First-principles data

## ScIn2AlGaN5 [Cm]
HSE06 results
effective mass of electrons: 0.25 m_0

## Bi3AsTe3 [P21/m], (010) surface plane, 8.6 Å film
LDA results
ionisation energy: 4.8 eV

## RbAgS3, (001) slab, about 10 Å thick (on the ordered crystal's own axes), with Te for the outermost S
LDA results
electron affinity χ: 3.7 eV

## Cu4ScInAl2S4Se4 [C2]
LDA results
remark: doubtful: it includes the strain energy of another functional's geometry
ΔE_mix vs. C2 Cu2InAlS2Se2 and C2 Cu2ScAlS2Se2: 0.216 meV/atom

## Cs6AlSb3 [P21/m], (010) surface, 12.9 Å film
BEEF-vdW results
remark: doubtful: it includes the strain energy of another functional's geometry
surface formation energy: 0.2 J m-2

## Sc4CNO2 [I4/mmm]
PBEsol results
volume per atom: 11 Å³/atom

## Zr2FePtSb2 [I-42d], neutral Fe-on-Pt antisite, 24-atom cell, from the pure elements
r2SCAN results
remark: doubtful
formation energy: 2.4 eV

## tin arsenide [I4mm], (100) surface plane, 5.9 Å film
WC results
calculated bandgap: 0.0 eV